compound & symmetry & case & functional & result \\
\hline
TiSeS4 & No. 10 & -3.6% biaxial strain in the (100) plane & LDA & absorption edge at α = 10 μm⁻¹ 0.934 eV; spectral reflectance at 589 nm 36.50 %; real part of the complex refractive index at 589 nm 3.369; imaginary part of the refractive index at 589 nm 1.461; real part of the complex refractive index at 193 nm 0.907; imaginary part of the refractive index at 193 nm 1.961 \\
RbZn2I5 & No. 5 & - & PBEsol & reciprocal of the direction-averaged inverse hole effective mass 0.932 m0 \\
PuSi & Pnma & - & GAM & formation energy -0.47 eV/atom \\
ordered Mg0.25Cd0.25Zn0.25Hg0.25Te & No. 25 & +2% uniaxial strain along [010], other dimensions held & HSE12s & computed band-gap energy 1.44 eV \\
ordered Cd0.5Hg0.5Se0.25Te0.75 & No. 156 & - & PBEsol & average volume per atom 33.0 Å^3/atom \\
CrMoAs2 & No. 26 & at 12 GPa & LAK & D(E) averaged from about 0.2 eV below to about 0.2 eV above EF 0.582 states/eV per atom \\
InMnGaCl6 & No. 149 & spins ferromagnetic & AM05 & net magnetization 0.56 μB per atom \\
Tl2GaAl2N5 & No. 119 & - & PET-OMat-S+D3(BJ) (machine-learned potential) & K0 148 GPa \\